Simulation summary

- V2Pt6B (Fm-3m, no. 225): DFT (LDA) D(E) averaged from about 0.2 eV below to about 0.2 eV above EF 1.030 states/eV per atom, spin polarization ratio near the Fermi energy 95.55 %, largest single-site spin moment (m_max) 2.031 Bohr magnetons
- SnSi3O8 (P2/m, no. 10): PET-OMat-S (machine-learned potential) mean atomic volume 9.1 Å^3/atom
- Nb4Co3Ni3Ga2 (Pm, no. 6): DFT-r2SCAN formation energy from the elements -0.24 eV atom⁻¹
- CrCu2 (I4/mmm, no. 139): DFT-r2SCAN total magnetic moment per atom 0.00 μB/atom
- Sr2Pb3O8 (C2/m, no. 12), fixed Sr2Sn3O8 cell: DFT-HSE06 average nearest-neighbour interatomic distance 2.161 angstrom, Pb-site bond length averaged over the 6 nearest neighbours 2.144 angstrom
- RhPt5 (Cmmm, no. 65), fixed RhRu5 cell: DFT-PBEsol ΘD (elastic) 350.6 K
- gallium vanadate (Cmcm, no. 63), fixed AlVO4 cell: DFT-HSE06 (remark: doubtful) CBM effective mass 2.55 m₀
- PbBi3Fe3TiO12 (R3, no. 146): DFT-r2SCAN mean atomic volume 12.6 Å^3/atom
- Zn2GaBiO6 (R3, no. 146): DFT-PBEsol (remark: doubtful: the gap is so narrow that the bands may be inverted) CBM effective mass 0.16 m₀
- FeTi2Ga2 (P4/mbm): PET-OMat-S (machine-learned potential) formation energy from the elements -0.30 eV atom⁻¹
- MnFeCo2Ni (Fmm2, no. 42), under biaxial strain of -1.2% in the (001) plane: DFT-PBEsol lattice parameter along the a axis 2.760 angstrom, lattice constant b 3.839 angstrom, unit-cell parameter c 19.77 angstrom, mass per unit volume 9.111 g/cc, average nearest-neighbour interatomic distance 2.364 angstrom, shortest bond length from Co to its first coordination sphere 2.364 angstrom
- Sb2B2P3As (P3m1): DFT-HSE06 (remark: without LO-TO splitting) highest-frequency Γ mode without LO–TO splitting 841 cm^-1